According to transition-state theory on rev-vdW-DF2//r2SCAN+rVV10, the reaction GeCl2(g) → GeCl2* (addition to dangling bonds; the Ge atom bridges the two sites) at two bonded surface atoms (bare Si and bare Si) on otherwise H-terminated Si(110) (1.25 nm² simulation cell) (remark: r2SCAN+rVV10 missed its lab check on barriers; a barrierless path may exist; a lower path may exist) has a lg(r/s⁻¹) per free surface site, gas → TS, 1 Torr, 800 °C of 4.4, a lg(r/s⁻¹) per free surface site, gas → TS, 1 Torr, 1000 °C of 4.0, a log10 of the rate constant in s⁻¹ from the adsorbed state at 400 °C of 11.4, a log10 of the rate constant in s⁻¹ from the adsorbed state at 600 °C of 11.6, a log10 of the rate constant in s⁻¹ from the adsorbed state at 800 °C of 11.8 and a log10 of the rate constant in s⁻¹ from the adsorbed state at 1000 °C of 11.9. At the transition-state theory on rev-vdW-DF2//r2SCAN+rVV10 level, the reaction O-H* + InMe3 → O-InMe2* + CH4 (first ligand exchange) on amorphous SiO2 with 4.1 × 10¹⁴ OH groups/cm² (computational cell spanning 1.45 nm^2) (remark: r2SCAN+rVV10 missed its lab check on barriers; one patch of a glass that a learned potential made) shows a log_10 r for barrier crossing from the gas phase (r in s⁻¹ per unoccupied site, p = 1 Torr, T = 400 °C) of 4.5. At the transition-state theory on HSE06-D3(BJ)//r2SCAN+rVV10 level, the reaction Si2H6(g) → Si2H5* + H* (dissociative adsorption) at the two atoms of one dimer (bare Si and bare Si) on clean Si(001)-2×1, with one Ge atom just under the site (2.36 nm² cell) (remark: r2SCAN+rVV10 missed its lab check on barriers) shows a lg(r/s⁻¹) per free surface site, gas → TS, 1 Torr, 600 °C of 4.3, a lg(r/s⁻¹) per free surface site, gas → TS, 1 Torr, 800 °C of 3.8, a lg(r/s⁻¹) per free surface site, gas → TS, 1 Torr, 1000 °C of 3.5, a log10 of the rate constant in s⁻¹ from the adsorbed state at 400 °C of 10.1, a log10 of the rate constant in s⁻¹ from the adsorbed state at 600 °C of 10.4 and a log10 of the rate constant in s⁻¹ from the adsorbed state at 800 °C of 10.6.